DFT (r2SCAN) predicts that Au on Al's site in wurtzite AlN (space group P63mc) (charge +1, 3 unpaired electrons) has a displacement of Au from the lattice site of 0.01 Å.
DFT (r2SCAN) predicts that Au on Si's site in diamond cubic Si (space group Fd-3m) (charge +1) (remark: rough, as its electronic state depends on the k-points) has a displacement of Au from the lattice site of 0.15 Å.
DFT (r2SCAN) gives Au on In's site in ZnInGaO4 (space group R3m) (ordered model, charge +2) a displacement of Au from the lattice site of 0.03 Å.